DFT results

[r2SCAN] (010) Cd₄Te₃Se surface (Pmn2₁): specific surface energy = 0.25 J/m2
[r²SCAN+rVV10] rhombohedral CaUO₄: modulus of elasticity in shear = 70.3 GPa, Young's modulus = 184 GPa
[HSE06] K₄SnF₃ (I4̄3m): calculated Eg^dir = 2.77 eV, calculated energy gap including spin-orbit interaction = 2.73 eV
[r2SCAN] BiAsO₄ (I4₁/a): Eb (hydrogenic donor) = 11.6 meV, effective donor Bohr radius aD = 18.6 angstrom, static dielectric constant for point-charge screening = 32.7
[r²SCAN+D4] GeSi₄Br₂ (P3̄m1): ΔHf = -0.27 eV/atom
[r2SCAN] ScAl(BO3)2 (R-3): modulus of elasticity in shear = 112 GPa, Young's modulus = 284 GPa
[r2SCAN] FeSb₂ (I4/mcm): calculated electronic band gap = 0.00 eV [measured: FeSb2 (Pnnm): band gap = 0.05 eV]
[r²SCAN+rVV10] CsBa₂LaPt₂Zn₂C₁₂ (P3̄m1): total magnetic moment per atom = 0.00 Bohr magnetons per atom
[r2SCAN] V₅Ni₂Ru (P4/mmm): atomic volume = 12.8 Å3/atom
[r2SCAN] Mn2Co8Ir10B (P-6m2): bulk modulus B0 = 248 GPa
[r²SCAN+rVV10] GeS (Cmcm): ΔHf = -0.27 eV/atom [measured: GeS (Pnma): formation enthalpy = -69 kJ/mol (298 K)]
[HSE06] Rb₂NaLiCa₄I₁₂ (P2₁/c): calculated electronic band gap = 4.92 eV